PET-OMat-S (machine-learned potential) run on BaCuGa2 (R-3m, No. 166) finished: formation energy = -0.30 eV/atom
optB88-vdW run on HfCuSn (P-6m2, No. 187) finished: formation energy = -0.20 eV/atom
r2SCAN meta-GGA run on TlAuI2 (C2/m, No. 12) finished: formation energy = -0.51 eV/atom
WC run on Hf2GaC (P63/mmc) (remark: doubtful: it includes the strain energy of another functional's geometry) finished: formation energy = -0.85 eV/atom
DFT (PBEsol) run on Sc3Ni6ZnIn2 (Immm) finished: formation energy = -0.45 eV/atom
optB88-vdW run on Li2CaMgCl6 (R3) finished: formation energy = -2.26 eV/atom
DFT (PBEsol) run on Ge3As4 (Fd-3m, No. 227) finished: formation energy = 0.23 eV/atom
AM05 run on SrZn2Pd3 (P6/mmm, No. 191) finished: formation energy = -0.61 eV/atom
DFT (PBEsol) run on MgZr3Pt2CuAl2 (Amm2, No. 38) finished: formation energy = -0.73 eV/atom
r2SCAN meta-GGA run on Pb3CaTe4 (Cmmm, No. 65) finished: formation energy = -0.85 eV/atom
DFT-LDA run on CaAu2AgZn2 (P-3m1, No. 164) finished: formation energy = -0.44 eV/atom
DFT (PBEsol) run on Ra2YMoO6 (Fm-3m, No. 225) finished: formation energy = -2.84 eV/atom
r2SCAN meta-GGA run on In3Sc2Au2Zn (P-4m2) finished: formation energy = -0.45 eV/atom
r2SCAN meta-GGA run on Bi2Te2O7 (C2/m) finished: formation energy = -1.18 eV/atom
PET-MAD-S 1.6 (machine-learned potential) run on Mg2Zn4Se5Te (P3, No. 143) finished: formation energy = -1.00 eV/atom
r²SCAN+D3(BJ) run on LuBrI2 (P21/m, No. 11) finished: formation energy = -1.90 eV/atom
DFT (PBEsol) run on In4P3As (Amm2, No. 38) finished: formation energy = -0.20 eV/atom
optPBE-vdW run on Na3HgF6 (R3, No. 146) finished: formation energy = -2.24 eV/atom
SevenNet-l3i5 (machine-learned potential) run on In2Al2N3Sb (Cm, No. 8) finished: formation energy = -0.24 eV/atom
DFT (PBEsol) run on Cd2Hg2SSe3 (P3m1) finished: formation energy = -0.38 eV/atom
AM05 run on ZrNb3C4 (Pmmm, No. 47) finished: formation energy = -0.69 eV/atom
DFT (PBEsol) run on Ba2SrWO6 (Fm-3m, No. 225) finished: formation energy = -2.80 eV/atom
PET-MAD-S 1.6 (machine-learned potential) run on Zr2AgIn (Pmm2) finished: formation energy = -0.17 eV/atom
DFT (PBEsol) run on K3TeO4Cl (P-43m, No. 215) finished: formation energy = -1.56 eV/atom
PET-OMat-S (machine-learned potential) run on Ti2NiPd5 (I4/mmm) finished: formation energy = -0.59 eV/atom
MS1 run on MgTiRhIn (F-43m) finished: formation energy = -0.46 eV/atom
PET-OMat-S+D3(BJ) (machine-learned potential) run on KLi2LaP2 (P-3m1, No. 164) finished: formation energy = -0.94 eV/atom
PET-OMAD-S (machine-learned potential) run on CdGa4P4S (R3m) finished: formation energy = -0.43 eV/atom
WC run on Ba2CaWO6 (I4/m, No. 87) (remark: doubtful: it includes the strain energy of another functional's geometry) finished: formation energy = -2.88 eV/atom
r2SCAN meta-GGA run on Pb2AlNbO6 (P4/mmm, No. 123) finished: formation energy = -2.40 eV/atom
r2SCAN meta-GGA run on Ba2HgO2Cl2 (C2/m, No. 12) finished: formation energy = -2.33 eV/atom
r2SCAN meta-GGA run on Cd2Mg4S5O (Cm, No. 8) finished: formation energy = -1.48 eV/atom